When the H₃PO₄-aided aqueous reaction of water with the SiCN model cluster Si(CH₃)₃-NHSiH₃ that breaks the Si–N bond (3 additional explicit water molecules, 1 M etchant, direct pathway without adduct formation) is calculated with LC-ωPBE-D3(BJ)/SMD//B3LYP-D4 (remark: this method missed its lab check; ωB97M-V's Si-N barriers are far below those from measured etch rates), the activation free energy at 25 °C (largest rise from the reactants or any earlier minimum) is 47.8 kJ/mol and the log₁₀(k_TST/s⁻¹) per bond (25 °C, [etchant] = 1 M) is 4.4.
When Ge-Si bond breaking by F⁻(aq) in SiGe modeled as a Ge(SiH₃)(OH)₂-SiH₃ cluster (2 additional explicit water molecules, 1 M etchant, direct pathway without an adduct, not the lowest path found) is calculated with DLPNO-CCSD(T)/CBS//B3LYP-D4 plus ωB97M-V/SMD solvation (remark: this method missed its lab check; rough, as a constrained structure stands in for a saddle; ωB97M-V's barriers for Ge and SiGe are far above those from measured etch rates), the activation free energy at 25 °C (largest rise from the reactants or any earlier minimum) is 114.3 kJ/mol.
We ran ωB97M-V/C-PCM//B3LYP-D4 on H₃O⁺-mediated Hf–O bond hydrolysis in Hf(OH)₃–OHf(OH)₃ (HfO₂ cluster model) in aqueous solution (1 further explicit water, etchant at 1 mol/L, hydrolysis) (remark: this method missed its lab check; the metal has fewer neighbors than in many solids, so may react far more easily than its film; the metal may hold too few waters; with so few waters the separated reactants lie too high, so the etchant seems too reactive; ωB97M-V's barriers on metals are below measured ones; forms with a further bridge, which can be much lower, were left out) and found that its activation free energy at 25 °C (largest rise from the reactants or any earlier minimum) is 81.5 kJ/mol and its log₁₀(k_TST/s⁻¹) per bond (25 °C, [etchant] = 1 M) is -1.5.
We ran ωB97M-V/C-PCM//B3LYP-D4 on the aqueous cleavage of the Zn-O bond of Zn(OH)(H2O)2-OZn(OH)(H2O)2 (a cluster model of an oxide of In, Ga, Zn or Sn, such as IGZO or ITO) by NH3 (3 further explicit waters, etchant at 1 mol/L, a path on which the metal first binds the new group) (remark: this method missed its lab check; the metal has fewer neighbors than in many solids, so may react far more easily than its film; the metal may hold too few waters; ωB97M-V's barriers on metals are below measured ones; forms with a further bridge, which can be much lower, were left out) and found that its activation free energy at 25 °C (largest rise from the reactants or any earlier minimum) is 42.2 kJ/mol and its log₁₀(k_TST/s⁻¹) per bond (25 °C, [etchant] = 1 M) is 5.4.
We ran r2SCAN-D4/SMD//B3LYP-D4 on the cleavage of the Sn–O bond by aqueous HF₂⁻ in the Sn(OH)₃-OSn(OH)₃ cluster model of SnO₂ (no further explicit waters, etchant at 1 mol/L, a path on which the metal first binds the new group) (remark: this method missed its lab check; the metal has fewer neighbors than in many solids, so may react far more easily than its film; the metal may hold too few waters; with so few waters the separated reactants lie too high, so the etchant seems too reactive; ωB97M-V's barriers on metals are below measured ones; forms with a further bridge, which can be much lower, were left out) and found that its largest free energy barrier at 25 °C measured from the reactants or any preceding on- or off-pathway minimum is 104.7 kJ/mol and its log₁₀(k_TST/s⁻¹) per bond (25 °C, [etchant] = 1 M) is -5.5.
When the aqueous oxidation of the Si-Si bond of SiH(OH)-SiH2 in the ring SiH(OH)(SiH2)4 (a cluster model of amorphous silicon) by peracetic acid (microsolvated by 3 additional H2O, c(etchant) = 1 mol/L, oxidation in multiple steps) is calculated with LC-ωPBE-D3(BJ)/SMD//B3LYP-D4 (remark: this method missed its lab check), the activation free energy at 25 °C (largest rise from the reactants or any earlier minimum) is 93.5 kJ/mol and the log₁₀(k_TST/s⁻¹) per bond (25 °C, [etchant] = 1 M) is -3.6.
When the rupture of the Si–N linkage of SiH(OH)₂–NHSiH₃ (a molecular model of silicon nitride) on reaction with the F⁻ ion in water (3 additional explicit H₂O, etchant at 1 mol L⁻¹, alternative pathway (associative) rather than the lowest found) is calculated with ωB97M-V/SMD//B3LYP-D4 (remark: this method missed its lab check; ωB97M-V's Si-N barriers are far below those from measured etch rates), the activation free energy at 25 °C (largest rise from the reactants or any earlier minimum) is 69.4 kJ/mol.
We ran ωB97M-V/C-PCM//B3LYP-D4 on Si-O bond breaking by H2O in the water-solvated Si(OH)₃-OSiH₃ cluster model of SiO₂ (associative reaction in pure water with 6 more waters included explicitly, alternative to the lowest route found) (remark: this method missed its lab check) and found that its activation free energy at 25 °C (largest rise from the reactants or any earlier minimum) is 82.5 kJ/mol.